We ran r2SCAN on PBEsol geometries on randomly distributed Rh_Al substitutional defects in RhAl in Pm-3m (concentration 6% on the aluminum sublattice, 2.8 per 100 sites overall) and found that its electronic density of states at the Fermi energy, N(EF) is 0.29 states/(eV atom).
When the reaction C4H12NOSi* + H* → C4H13NOSi at a full inhibitor layer of bis(dimethylamino)dimethylsilane (bound by SiMe2(NMe2)2 + H* → SiC4H12N* + C2H7N; 2.0 per nm²) on β-Si3N4(0001) surface terminated with 6.0 OH nm⁻² and 6.0 NH nm⁻² (1.50 nm² supercell) is calculated with transition-state theory on ωB97M-V//r2SCAN+rVV10 (remark: r2SCAN+rVV10 missed its lab check on layers' densities and losses; the adsorbed product is no minimum; the product isn't quite the equation's; the products lie above the transition state; the slab has a lower form), the log10 of the net rate per site in s⁻¹ at 150 °C, ignoring competing reactions is -34.0, the log10 of the net rate per site in s⁻¹ at 250 °C, ignoring competing reactions is -23.7, the log10 of the net rate per site in s⁻¹ at 350 °C, ignoring competing reactions is -16.7 and the log10 of the net rate per site in s⁻¹ at 450 °C, ignoring competing reactions is -11.6.
When an O atom (bonded to 1 In and 2 Ga; 2.62 Å from the defect) at an O vacancy holding one H (charge -1; as H on metal; the missing O was bonded to 2 In and 1 Ga; nearest metals In at 1.4 Å, In at 1.8 Å, Ga at 2.3 Å, Zn at 3.4 Å and Zn at 3.4 Å) in amorphous InGaZnO_x (In/Ga/Zn molar ratio 1/3/2) is calculated with DFT (r2SCAN) (remark: not checked against measurements; a learned potential made the glass; metals trap two of the electrons, and in HSE06 such forms are almost never as stable as charge +1; without the cell's charged background, about 0.2 eV higher per unit of positive charge; with the core hole its sign may differ), the ΔEB(O 1s, initial state) with respect to the pristine-film O average is 0.00 eV and the defect-induced initial-state shift in the O 1s binding energy of the same atom is 0.00 eV.
When an O vacancy holding one H (charge -1; with two electrons trapped on metals) in amorphous InGaZnO_x (In/Ga/Zn molar ratio 1/4/1) is calculated with DFT (r2SCAN) (remark: not checked against measurements; a learned potential made the glass; without the cell's charged background, about 0.2 eV higher per unit of positive charge; with the core hole its sign may differ; some sites may ionize in a larger cell; some sites include a lasting rearrangement of the glass; most sites are probably less stable than at charge +1), the initial-state O 1s BE shift (avg. over O within 4 Å of the defect vs. same atoms without it, avg. of 6 sites) is -0.13 eV, the O 1s core-level shift ΔEB in the initial-state approximation, averaged over all O within 4 Å of the defect and referenced to those atoms without the defect (lowest value among 6 sites) is -0.22 eV and the initial-state chemical shift of the O 1s binding energy (average for neighbouring O atoms up to 4 Å from the defect, relative to their own defect-free values, upper end of the range over 6 sites) is 0.04 eV.
We ran transition-state theory on r2SCAN+rVV10 on bis(ethylbenzene)molybdenum adsorbed on a full inhibitor layer of bis(dimethylamino)dimethylsilane (bound by SiMe2(NMe2)2 → SiC4H12N* + C2H6N*; 1.3 per nm²) on bare W(110) (1.48 nm² cell, gas at 10 Pa) (remark: not checked against measurements; a structure isn't fully relaxed; with estimated vibrations) and found that its common logarithm of the fraction of sites occupied by the intact molecule at equilibrium at 250 °C, disregarding reactions is -7.5.
When hexanethiol adsorbed on a-HfO2 (6.7 OH/nm²) (supercell area 1.19 nm², p_gas = 10 Pa) is calculated with transition-state theory on r2SCAN+rVV10 (remark: not checked against measurements; one patch of a glass that a learned potential made), the common logarithm of the fraction of sites occupied by the intact molecule at equilibrium at 250 °C, disregarding reactions is -2.9.
We ran r2SCAN+rVV10 on the reaction O-H* + SiMe(NMe2)3 → O-SiMe(NMe2)2* + HNMe2 (SiMe(NMe2)3 = tris(dimethylamino)(methyl)silane) on amorphous SiO2 with 4.1 OH per nm² (1.45 nm² cell) (remark: one patch of a glass that a learned potential made; the slab has a lower form) and found that its H–N separation at the saddle point for the bond that forms is 1.02 Å, its Si–O separation at the saddle point for the bond that forms is 2.09 Å, its O–H separation at the saddle point for the bond that breaks is 2.11 Å, its Si–N separation at the saddle point for the bond that breaks is 2.03 Å, its lower bound on the saddle-point imaginary frequency is 63 1/cm and its zero-point energy correction to the transition-state energy relative to the separated reactants is 0.19 eV.
We ran DFT (PBEsol) on Sn ad-cluster of 3 atoms on Cu(100) (lowest-lying isomer found, unreacted with the support) (remark: the same calculation in r2SCAN+rVV10 missed its lab check; the program warned about an electronic state) and found that its cluster binding energy per atom with respect to atoms in vacuum (> 0 if bound) is 4.26 eV.
When an O atom (bonded to 4 In; 3.49 Å from the defect) at interstitial H (charge +1; as a hydroxyl; nearest metals Zn at 2.3 Å, Zn at 2.5 Å, In at 2.7 Å, Zn at 2.7 Å and In at 2.9 Å) in amorphous InZnO_x (In/Zn = 1/1) is calculated with HSE06 on r2SCAN geometries (remark: such values missed their lab check; a learned potential made the glass; includes a lasting rearrangement of the glass), the ¹⁷O quadrupolar coupling constant C_Q is -0.85 MHz.
When a Mo atom (bonded to 2 O at 2.16 to 2.47 Å and 9 Mo at 2.60 to 3.17 Å; in the electrode's outer plane) in a stack of monoclinic HfO2(010) sandwiched between Mo(110) electrodes with 5.6 additional O atoms/nm² is calculated with r2SCAN ΔSCF (remark: atoms' shifts narrowly missed their lab check; one small model of the interface), the binding energy of the molybdenum 3d5/2 core level from the Fermi energy, calibrated using one experimental line is 228.08 eV and the Mo 3d core-level shift (CLS) with respect to the mean line inside the electrode is -0.05 eV.
We ran harmonic transition-state theory on r2SCAN+rVV10//rev-vdW-DF2 on the reaction COH* → OH* + C* on Ru(10-11) (remark: the same calculation in rev-vdW-DF2 missed its lab check on barriers) and found that its log₁₀ of the forward rate constant kf (s⁻¹) at 200 °C is 2.0, its log₁₀ of the forward rate constant kf (s⁻¹) at 300 °C is 3.8, its log₁₀ of the forward rate constant kf (s⁻¹) at 400 °C is 5.2 and its log10 of the reverse rate constant in s⁻¹ at 300 °C, per site at unit coverages is -4.5.
We ran transition-state theory on r2SCAN+rVV10 on the reaction Ga-O + H2 → Ga-H + H-O of one molecule with one Ga-O bond in InGaZnO4 glass (at one 2.13 Å bond picked for a low transition state, with the attacked Ga bonded to 5 O, and the leaving O to 2 Zn, 1 In and 1 Ga at angles of 93°, 121° and 129° to the bond) (remark: not checked against measurements; a learned potential made the glass; may be several orders of magnitude too high; the search is unsure in glasses with a metal; reducing the cations instead may be far more favourable; no tunnelling or back reaction) and found that its log10 of the first-order rate constant in s⁻¹ at 25 °C for a molecule adjacent to the bond is 5.1 and its reaction rate per bond at 25 °C in equilibrium with a gas reservoir at 1 bar (log10 of the value in s⁻¹) is -11.4.